Computed values

1. cadmium monosulfide (CdS) (#216), tensile loading in the [100] direction, uniaxial stress state: r²SCAN (remark: on a k-mesh that may miss the band edges; past the first instability in r2SCAN) calculated bandgap under a tensile strain of 25% 0.48 eV, calculated bandgap under a tensile strain of 27.5% 0.28 eV, calculated bandgap under a tensile strain of 30% 0.00 eV, calculated bandgap under a tensile strain of 32.5% 0.00 eV, calculated bandgap under a tensile strain of 35% 0.00 eV, calculated bandgap under a tensile strain of 37.5% 0.00 eV